{"compound": "K2ZnZrSeS3", "space_group": "Cm", "method": "r2SCAN meta-GGA", "bulk elastic modulus [GPa]": 43}
{"compound": "MgNiPt4Zn4", "space_group": "P-1", "method": "r2SCAN meta-GGA", "bulk elastic modulus [GPa]": 175}
{"compound": "Sc3TiC2", "space_group": "Pmma", "method": "r2SCAN meta-GGA", "bulk elastic modulus [GPa]": 99}
{"compound": "Ni8O9", "space_group": "P-31m", "method": "r2SCAN+U", "bulk elastic modulus [GPa]": 183}
{"compound": "FeRhPt4", "space_group": "P2/m", "method": "r2SCAN meta-GGA", "bulk elastic modulus [GPa]": 245}
{"compound": "TlZn8Co15S32", "space_group": "R-3m", "method": "r2SCAN meta-GGA", "bulk elastic modulus [GPa]": 111}
{"compound": "Zr4TaN5", "space_group": "I4/mmm", "method": "r2SCAN meta-GGA", "bulk elastic modulus [GPa]": 277}
{"compound": "elemental tin", "space_group": "P4_32_12", "method": "r2SCAN+rVV10", "bulk elastic modulus [GPa]": 41, "lab value": "Sn (β, I41/amd): bulk modulus 58.2 GPa (293 K)"}
{"compound": "NaOH·H2O", "space_group": "P2_1/c", "method": "r2SCAN meta-GGA", "bulk elastic modulus [GPa]": 23}
{"compound": "La3VO7", "space_group": "Pnma", "method": "r2SCAN meta-GGA", "bulk elastic modulus [GPa]": 101}
{"compound": "ThMo6Se8", "space_group": "R-3", "method": "r2SCAN meta-GGA", "bulk elastic modulus [GPa]": 90}
{"compound": "K2SrAl4Si4", "space_group": "I4/mmm", "method": "r2SCAN meta-GGA", "bulk elastic modulus [GPa]": 32}
{"compound": "ThIrGe", "space_group": "P63/mmc", "method": "r2SCAN meta-GGA", "bulk elastic modulus [GPa]": 144}
{"compound": "AlHf4N3", "space_group": "P6_3/mmc", "method": "r2SCAN meta-GGA", "bulk elastic modulus [GPa]": 205}
{"compound": "Mo3(P2O7)2", "space_group": "P-1", "method": "r2SCAN+U", "bulk elastic modulus [GPa]": 74}
{"compound": "CdTiO3", "space_group": "R3c", "method": "r2SCAN meta-GGA", "bulk elastic modulus [GPa]": 150, "lab value": "CdTiO3 (phase not stated): bulk modulus 214 GPa"}